Computed values

formula, symmetry, case, functional, remark, result
orthorhombic V₂B₃, Cmcm, -, optB88-vdW//rev-vdW-DF2, not checked against measurements, harmonic formation enthalpy at 298 K -0.768 eV atom⁻¹
hydrolysis of the Si–H bond of SiHF₂-H in water, -, "extra explicit H2O: 3, medium: pure water, mechanism: associative", r²SCAN-D4/SMD//B3LYP-D4, this method missed its lab check; a structure keeps a stray imaginary mode, ΔG(separated reactants → intermediate adduct) at 25 °C 14.0 kJ mol⁻¹